Computed values

According to PET-OMAD-S (machine-learned potential), a neutral K interstitial in K2NaAg3C6N6 (space group P-31m) (54-atom cell, from the pure elements) has a ΔEf of -2.40 eV.